Calculated properties

Compound; Space group; Method; Phonon-limited resistivity at 300 K along the most conductive direction (r2SCAN) [uOhm cm]
Sc4Rh7Ge6; Im-3m; r2SCAN; 42.65